Q: What does r2SCAN ΔSCF on r2SCAN+rVV10 geometries give for a C atom (in C4H10OSi; bonded to 3 H and C) of the adsorbed product of the step O-H* + O-Si(nPr)(OMe)2* → (O)2Si(nPr)(OMe)* + MeOH (earlier: Si(nPr)(OMe)3 binds at O-H and loses OMe as MeOH) on SiO2 (amorphous, 4.1 surface OH per nm²) (coverage 0.69 per nm²) (remark: not checked against measurements; one small patch, and a learned potential made the glass; the surface is metastable, as it has a lower form; the product may have lower forms)?
A: The core-level C 1s binding-energy shift (relative to C bonded to 3 H and C in gaseous Si(nPr)(OMe)3) is 0.23 eV, the initial-state part of the C 1s shift (relative to C bonded to 3 H and C in gaseous Si(nPr)(OMe)3) is 0.63 eV and the final-state (screening) part of the C 1s shift (relative to C bonded to 3 H and C in gaseous Si(nPr)(OMe)3) is -0.40 eV.

Task: estimate the HSE06 ΔSCF on r2SCAN+rVV10 geometries result for a C atom (bonded to H, C and N; C-C 1.37 Å, C-N 1.37 Å) of intact adsorbed pyrrole on bare α-Al2O3(0001) (coverage 0.73 per nm²) (remark: not checked against measurements).
Answer: core-level C 1s binding-energy shift (relative to C bonded to H, N and C in gaseous pyrrole) -0.03 eV

Q: What does PBEsol ΔSCF on r2SCAN+rVV10 geometries give for a C atom (bonded to 2 H and 2 C) of intact adsorbed CpH on clean RuAl(110) (coverage 1.00 per nm²) (remark: not checked against measurements)?
A: The core-level C 1s binding-energy shift (relative to C bonded to 2 H and 2 C in gaseous CpH, after adding the adsorbate-free surface's work function) is -1.81 eV.

Q: What does r2SCAN ΔSCF on r2SCAN+rVV10 geometries give for a C atom (in CO; bonded to O, and to 2 Mo of the surface) of reacted Mo(CO)6 (split into C5MoO5 (on Mo and O) and CO (on Mo)) on Mo(110) slab with a p(2×1) array of O adatoms in threefold-coordinated hollows (½ monolayer) (coverage 0.89 per nm²) (remark: not checked against measurements; other products may be lower)?
A: The C 1s core-level shift (work function of the adsorbate-free surface added) with respect to C bound to O and Mo in gaseous molybdenum hexacarbonyl is -3.10 eV, the initial-state part of the C 1s shift (relative to C bonded to O and Mo in gaseous hexacarbonylmolybdenum, after adding the adsorbate-free surface's work function) is -0.02 eV and the final-state (screening) part of the C 1s shift (relative to C bonded to O and Mo in gaseous hexacarbonylmolybdenum, after adding the adsorbate-free surface's work function) is -3.08 eV.

Q: What does r2SCAN ΔSCF give for a substitutional Mg impurity at the Si site adjacent to a substitutional C impurity at the Si site in beta-silicon nitride (charge 0, atom: C with 3 N at 1.32 to 1.42 Å, part of the defect) (remark: such values missed their lab check)?
A: The C 1s core-level binding energy shift relative to substitutional C on the Si site in charge state 0 is -1.01 eV, the initial-state contribution to the C 1s core-level shift relative to substitutional C on the Si site in charge state 0 is -1.14 eV and the final-state component of the C 1s CLS (vs. C_Si with q = 0) is 0.13 eV.

Q: What does HSE06 ΔSCF on r2SCAN+rVV10 geometries give for a C atom (in C6H6N; bonded to N and 2 C) of the adsorbed product of the step NH2* + aniline → NHPh* + NH3 on GaN(10-10), with one NH2 on each top Ga and one H on each top N (coverage 1.01 per nm²) (remark: not checked against measurements; the product may have lower forms)?
A: The C 1s binding energy shift vs. C bound to N and 2 C in gaseous aniline is -1.72 eV.

Task: estimate the HSE06 ΔSCF on r2SCAN+rVV10 geometries result for a C atom (in C3H9Si; bonded to 3 H and Si; one of 3 alike) of the adsorbed product of the step O-H* + SiMe3(NMe2) → O-SiMe3* + HNMe2 on hydroxylated monoclinic HfO2(001), with 7.6 bridging OH per nm² (coverage 0.95 per nm²) (remark: not checked against measurements; the product may have lower forms).
Answer: C 1s core-level shift relative to C bonded to 3 H and one Si in gas-phase SiMe3(NMe2) -0.70 eV

Q: What does r2SCAN ΔSCF on r2SCAN+rVV10 geometries give for a C atom (in C11H24HfN3, which has no bond to the surface; bonded to 3 H and N; 7.1 Å above the adsorbate-free surface's top heavy atom; one of 5 alike) of reacted HfCp(NMe2)3 (turned into C11H24HfN3 (with H from the slab, with no bond to the surface)) on Ru(0001) with 1 ML of H in fcc sites (coverage 0.99 per nm²) (remark: not checked against measurements; other products may be lower; the hole is probably overscreened in this small cell; a charge-transfer final state, so the main line may lie higher)?
A: The C 1s core-level shift relative to C bonded to 3 H and N in gas-phase HfCp(NMe2)3, with the work function of the adsorbate-free surface added is 1.54 eV and the final-state (screening) part of the C 1s shift (relative to C bonded to 3 H and N in gaseous HfCp(NMe2)3, after adding the adsorbate-free surface's work function) is -0.99 eV.

Q: What does PBEsol ΔSCF on r2SCAN+rVV10 geometries give for a C atom (bonded to H and 2 C, and to Ir of the surface; one of 2 alike) of intact adsorbed pyrrole on bare Ir(111) slab (coverage 0.98 per nm²) (remark: not checked against measurements)?
A: The core-level C 1s binding-energy shift (relative to C bonded to H and 2 C in gaseous pyrrole, after adding the adsorbate-free surface's work function) is 0.32 eV.